1. Al2GeSe (space group P-4m2): r2SCAN+rVV10 D<sub>calc</sub> 3.63 g/cc, energy relative to the most stable decomposition products 32 meV/atom, E<sub>coh</sub> 3.97 eV atom⁻¹
2. RuO2 (space group P42/mnm): r2SCAN D<sub>calc</sub> 7.03 g/cc, energy relative to the most stable decomposition products -208 meV/atom, E<sub>coh</sub> 5.19 eV atom⁻¹, N(E<sub>F</sub>) 0.38 per eV per atom; vs expt.: density = 6.97 g/cm³ (rutile), cohesive energy = 5.02 eV per atom (heats of formation)
3. Na6Zn5Mo11N22 (space group P3m1): PBEsol D<sub>calc</sub> 6.51 g/cc, energy relative to the most stable decomposition products -5 meV/atom, N(E<sub>F</sub>) 0.28 per eV per atom
4. Ni<sub>11</sub>O<sub>12</sub> (space group P3<sub>1</sub>12): r2SCAN+U D<sub>calc</sub> 6.49 g/cc, energy relative to the most stable decomposition products 54 meV/atom